DFT results

Within a hydrogen-like model (on r2SCAN+rVV10's band mass), Li substituting for Zn in ordered Cd0.875Zn0.125Te (No. 216) (remark: a hydrogen-like estimate) is found to have an acceptor CTL w.r.t. VBM of 0.08 eV and an ionisation energy of the defect's deepest level with respect to the closer band edge of 0.08 eV.
Sn substituting for Bi in Bi2Sr4O (No. 107) was studied in r2SCAN+rVV10, against HSE06's band edges, where its acceptor CTL w.r.t. VBM equals 0.42 eV, its ionisation energy of the defect's deepest level with respect to the closer band edge equals 0.42 eV, its peak emission energy Eem of the defect equals 0.79 eV and its classical capture barrier equals 0.68 eV.
Cr substituting for Sn in SnIn2ZnP4 (No. 121) was studied in r2SCAN, against HSE06's band edges, where its acceptor CTL w.r.t. VBM equals 0.90 eV, its ionisation energy of the defect's deepest level with respect to the closer band edge equals 0.55 eV, its peak emission energy Eem of the defect equals 0.73 eV and its classical capture barrier equals 0.73 eV.
Within r2SCAN+rVV10, against HSE06's band edges, interstitial O in Bi3AsTe6 (R3m) is found to have an acceptor CTL w.r.t. VBM of 0.57 eV and an ionisation energy of the defect's deepest level with respect to the closer band edge of 0.07 eV.
Within r2SCAN, against HSE06's band edges, Lu substituting for Bi in Bi4O4Se3 (No. 38) is found to have an acceptor CTL w.r.t. VBM of 0.91 eV, an ionisation energy of the defect's deepest level with respect to the closer band edge of 0.32 eV, a peak emission energy Eem of the defect of 0.15 eV and a classical capture barrier of 0.01 eV.
Within r2SCAN, against HSE06's band edges, Zn substituting for Al in ordered Ga0.75Al0.25P (No. 121) is found to have an acceptor CTL w.r.t. VBM of 0.17 eV and an ionisation energy of the defect's deepest level with respect to the closer band edge of 0.17 eV.
V on Sn's site in Be2SnSiAs4 (I-4) was studied in r2SCAN, against HSE06's band edges, where its acceptor CTL w.r.t. VBM equals 0.30 eV and its ionisation energy of the defect's deepest level with respect to the closer band edge equals 0.30 eV.
Within r2SCAN, against HSE06's band edges, Mg substituting for Al in ordered In0.5Al0.5P (No. 115) is found to have an acceptor CTL w.r.t. VBM of 0.07 eV and an ionisation energy of the defect's deepest level with respect to the closer band edge of 0.07 eV.